First-principles data

Cl/Si(100)-(2×1) (1 ML, one Cl per dimer atom), surface Si atom (bonded to 3 Si, and to F of the adsorbate; 2.0 Å below the adsorbate-free surface's top heavy atom) beside reacted HfF4 (turned into ClF4Hf (with Cl from the slab, on Si)), adsorbate coverage of 0.85 per nm² / PBEsol ΔSCF on r2SCAN+rVV10 geometries (remark: its lab check passed, but had no case like this; other products may be lower) / core-level Si 2p3/2 binding energy (from the vacuum level of the adsorbate-free surface, calibrated to one measured line): 106.16 eV / core-level Si 2p3/2 binding-energy shift (relative to the substrate's own line): 1.16 eV
α-quartz SiO2(10-10) with 7.6 vicinal silanols per nm² / r2SCAN ΔSCF on r2SCAN+rVV10 geometries (remark: its lab check passed, but had no case like this) / core-level Si 2p3/2 binding energy (interior line, about 5 Å deep, from the vacuum level, calibrated to one measured line): 108.79 eV / core-level O 1s binding energy (interior line, about 5 Å deep, from the vacuum level, calibrated to one measured line): 538.12 eV